{"formula": "TaRhP", "sg": "Pnma, #62", "case": "r2SCAN-relaxed structure, b < a < c", "xc": "r2SCAN with spin–orbit coupling + Boltzmann transport with a constant relaxation time", "remark": "the same calculation in r2SCAN missed its lab check on Hall coefficients for a constant mean free path", "initial slope dρ_H/dB of the ordinary Hall resistivity for B ∥ a at 295 K (negative if electron-like) [×10⁻¹⁰ m³/C]": -0.054, "initial slope dρ_H/dB of the ordinary Hall resistivity for B ∥ b at 295 K (negative if electron-like) [×10⁻¹⁰ m³/C]": -3.70, "low-field ordinary Hall coeff. (295 K, B ∥ c, n-type negative) [×10⁻¹⁰ m³/C]": -0.368, "orientation-averaged normal Hall coefficient at 295 K (low field, negative for n-type conduction) [×10⁻¹⁰ m³/C]": -1.37}
{"formula": "clean (110) facet of Mo", "case": "bis(diethylamino)silane adsorbed on a full inhibitor layer of butanethiol (bound by BuSH → C4H9S* + ½ H2; 5.9 per nm²), 1.54 nm² slab cell, gas phase at 10 Pa", "xc": "transition-state theory on optB88-vdW//r2SCAN+rVV10", "remark": "not checked against measurements; with estimated vibrations", "common logarithm of the fraction of sites occupied by the intact molecule at equilibrium at 250 °C, disregarding reactions": -8.9}
{"formula": "(0001) surface of ruthenium with every fcc hollow occupied by one hydrogen atom", "case": "Br atom (bonded to 3 Ru of the surface) of adsorbed atomic Br, coverage 0.99 × 10¹⁴ cm⁻²", "xc": "RPBE ΔSCF on r2SCAN+rVV10 geometries", "remark": "not checked against measurements; a bond of the surface opens", "Br 3d5/2 core-level shift (CLS) from Br bound to H in gas-phase HBr after conversion to the vacuum scale by adding the adsorbate-free surface's work function [eV]": -3.47}
{"formula": "rhombohedral molybdenum disulfide", "case": "B at the Mo position", "xc": "r2SCAN+rVV10 with HSE06 band edges", "remark": "this method missed its lab check", "charge-state transition level (0/-) referenced to the VBM [eV]": 0.39, "charge-state transition level (0/-) under the CBM [eV]": 1.04, "charge-state transition level (-/2-) referenced to the VBM [eV]": 1.04, "charge-state transition level (-/2-) under the CBM [eV]": 0.39}
{"formula": "vitreous SiO2", "case": "one Kr atom, at the minimum-energy site of one simulation cell, centre 3.09 Å from the closest atom of the guest-free glass, closest contact Kr···O = 3.16 Å", "xc": "r2SCAN+rVV10", "remark": "not checked against measurements; a learned potential made the glass", "dissolution energy (referenced to the free gas, negative if favorable) [eV]": -0.25, "zero-point vibrational energy (ZPVE) correction to the solution energy [eV]": 0.01}
{"formula": "MoOCl4* → MoOCl3* + Cl* on Si-terminated tetragonal MoSi2(112) with 16.9 preadsorbed Si atoms/nm²", "case": "A = 1.24 nm²", "xc": "rev-vdW-DF2", "remark": "this method missed its lab check on clean surfaces' barriers; the surface itself rearranges; the layer rearranges into a lower form than its reference; the layer has a lower arrangement that the search missed; the saddle has no imaginary mode on a rigid slab; counts from the reactant's rearranged layer; the saddle is mainly another motion than the bond's breaking", "forward barrier E_a,fwd, referenced to the adsorbed reactant [eV]": 0.31}
{"formula": "the gas-phase dissociative electron attachment e⁻ + VO2(OH) → VO(OH)⁻ + O", "xc": "r2SCAN-D4//ωB97X-D3(BJ)", "remark": "not checked against measurements", "thermodynamic energy threshold E_thr at 0 K [eV]": 4.78}
{"formula": "gaseous Si(vinyl)F3", "case": "name: trifluoro(vinyl)silane", "xc": "ωB97M-V//ωB97X-D3(BJ)", "remark": "not checked against measurements", "ionisation energy (vertical) [eV]": 11.29, "adiabatic IE [eV]": 10.56}